DFT results

Formula	Symmetry	Case	experiment	Method	Remark	E_vac − E_VBM [eV]
trigonal CsRbZn2P2(11-20) surface	P-3m1	thickness t = 4.1 Å	-	HSE06	-	3.02
monoclinic CsCu2Cl2I(100) surface	P21/m	thickness t = 14.1 Å	-	PBEsol	-	4.49
monoclinic Rb2H2Te(010) surface	C2/c	thickness t = 11.8 Å	-	SCAN+rVV10	-	3.63
orthorhombic LiCNS(010) surface	Pnma	thickness t = 5.4 Å	-	N12-SX	doubtful: the cells may differ in a second way, such as a distortion that only some of them made, so their differences needn't come from the stated change	7.20
Rb2SiF6	Fm-3m	(110) surface, 8.9 Å film	-	PBEsol	-	8.11
monoclinic Ga3Al2NP4(010) surface	Cm	thickness t = 5.6 Å	-	r²SCAN	-	5.72
tetragonal CsRbCaCl4(100) surface	I4mm	thickness t = 10.6 Å	-	PBEsol	-	6.22
Mg2GeSi2O8	C2/m	(001) surface, 7.6 Å film	-	PBEsol	-	6.87
orthorhombic Ba2PbF6(001) surface	Immm	thickness t = 12.8 Å	-	r²SCAN+rVV10	-	5.41
tetragonal In2GaAsSb2(100) surface	I-4m2	thickness t = 6.6 Å	-	r²SCAN	-	4.77
orthorhombic Pb2SnS3(100) surface	Immm	thickness t = 8.3 Å	-	PBEsol	-	4.47
CaF2	Fm-3m	(311) surface, 21.2 Å film	CaF2 (Fm-3m): ionisation energy = 11.96 eV (printed as work function, counted from valence band top)	HSE06	-	8.80